DFT results

| Crystal | Symmetry | System | Theory | Remark | Result |
|---|---|---|---|---|---|
| a free-standing (0001) film of 3 cation layers cut from wurtzite (P63mc) GaN | - | 2×2 cell, with 3 × (F⁻ added on the positive face and H⁺ added on the negative face) per 35 Å² cell | r2SCAN+rVV10 | not checked against measurements | surface stress along the cell's 6.37 Å edge (positive if tensile) 1.14 N/m; surface stress perpendicular to the cell's 6.37 Å edge (positive if tensile) 1.16 N/m; magnitude of the shear surface stress along the cell's 6.37 Å edge 0.01 N/m |
| M-phase (P21/c) HfO2 (001) film with 6 layers of metal ions and vacuum on both sides | - | 2 O replaced by 2 F apiece on each surface per 26 Å² cell | r2SCAN+rVV10 | not checked against measurements | change from the bulk in the spacing between cation layers 1 and 2 (counted from the surface, mean of both faces) 1.5 %; change from the bulk in the spacing between cation layers 2 and 3 (counted from the surface, mean of both faces) 0.0 %; change from the bulk in the spacing between cation layers 3 and 4 (counted from the surface, mean of both faces) 0.0 % |
| loss of one H atom from adsorbed CH2CHO to the Mo(110) surface, leaving CH2CO* and H* | - | - | r2SCAN+rVV10//rev-vdW-DF2 | not checked against measurements | reaction energy (each species adsorbed separately) -0.32 eV |
| cubic zinc-blende Al0.75Sc0.25N with Ge substituted on 6.25% of the cation sites and 2.08% of the cation sites left vacant for charge compensation | - | stress-free, Al32Sc12Ge3N48 SQS supercell, one configuration | r2SCAN+rVV10 | - | mean Bader charge of Al 2.48 e; mean Bader charge of Sc 1.87 e; mean Bader charge of Ge 2.02 e; mean Bader charge of N -2.25 e |
| cubic ScAl2 | Fd-3m, No. 227 | Al_{i}, Al–Sc dumbbell centred on a Sc lattice site, axis close to ⟨1-11⟩ | PBEsol + dilute-defect thermodynamics | not checked against measurements | effective (Arrhenius) formation energy at 300 °C (stoichiometric crystal) 3.63 eV; effective (Arrhenius) formation energy at 300 °C (0.2 at.% excess Al) 3.16 eV; effective (Arrhenius) formation energy at 300 °C (0.2 at.% excess Sc) 4.11 eV |
| gas-phase dissociative ionization e⁻ + AlBr3(NHMe2) → AlBr2(NHMe2) + Br⁺ + 2 e⁻ | - | - | B2GP-PLYP-D3(BJ)//ωB97X-D3(BJ) | not checked against measurements | thermochemical threshold energy at 0 K 16.28 eV |
| (101) surface of α-cristobalite SiO2 with a single-silanol density of 4.9 nm⁻² | - | etch step (*O)3SiCl + HF(g) + H2O(g) → (*O)2SiClF + *OH + H2O(g) (HF breaking the Si-O back bond, with H2O as the proton's relay), A_cell = 1.63 nm² | r2SCAN+rVV10 | - | lower bound on the transition state's imaginary frequency 240 cm-1 |
| one Re atom on a free-standing 1H-MoS2 sheet missing one complete MoS_6 trigonal prism | - | - | rev-vdW-DF2 on r2SCAN+rVV10 geometries | the same calculation in r2SCAN+rVV10 missed its lab check; includes a lasting relaxation of the sheet; the empty opening is metastable; a second code binds it more weakly | energy relative to the free atom (at the transition state for passing through) -7.83 eV |
| gas-phase electron-impact dissociative ionization e + WOCl3 → WCl3⁺ + O + 2e | - | - | CCSD(T)//ωB97X-D3(BJ) | not checked against measurements; some of this molecule's thresholds have a large triples correction; a ground state's spin is unsure | thermochemical threshold energy at 0 K 15.31 eV |
| In2O3 in the amorphous phase | - | O atom (bonded to 4 In; 2.67 Å from the defect) at an O vacancy holding two H (charge +2; as one H on metal and a hydroxyl; the missing O was bonded to 4 In; nearest metals In at 1.9 Å, In at 2.2 Å, In at 2.3 Å, In at 2.5 Å and In at 3.7 Å) | HSE06 on r2SCAN geometries | such values missed their lab check; a learned potential made the glass | quadrupole coupling C_Q of ¹⁷O 3.40 MHz |
| hexagonal InN | P6_3mc, No. 186 | I_2 stacking fault on (0001), in-plane biaxial strain of +2% (positive = tensile) | LDA on r2SCAN geometries | - | step in an electron's potential energy across the fault (going towards the cation face) -0.238 eV |
| clean Si(001)-2×1, with its top layer of Ge | - | reaction Bi (adatom) + Ge (top layer) → Bi (top layer) + Ge (adatom) (incorporation of an adatom), A_cell = 2.36 nm² | r2SCAN+rVV10 | - | change in the cell's outward dipole (with Bi in the top layer, and the Ge atom that it displaced as an adatom nearby, from the slab with Bi as an adatom) -0.08 e Å |